BaLi2S4Si in I-42m
functional: r2SCAN
n-type DOS effective mass: 0.45 m₀
effective DOS N_c (T = 300 K): 7.6e+18 cm⁻³
splitting between the lowest and second-lowest conduction bands: 1.46 eV
hole mass: 1.1 m₀
density of states effective mass of holes: 1.0 m₀
effective density of states for holes at room temperature: 2.5e+19 cm⁻³

Sb3TeI7 in P3m1
functional: r2SCAN+rVV10
formation energy per atom: -0.33 eV per atom

Ge4MoTi in C2/m
functional: r2SCAN
CIELAB lightness: 78
colour parameter a*: 2
b* (CIELAB color): -2
C*_ab: 3

As3Ni4SbSr2 in P-4m2
functional: r2SCAN
nickel 3d occupation number per atom: 9.0
E_F-referenced center of mass of the occupied Ni 3d partial DOS: -1.82 eV
antimony 5s occupation number per atom: 1.7
E_F-referenced center of mass of the occupied Sb 5s partial DOS: -9.91 eV
antimony 5p occupation number per atom: 3.6
E_F-referenced center of mass of the occupied Sb 5p partial DOS: -3.89 eV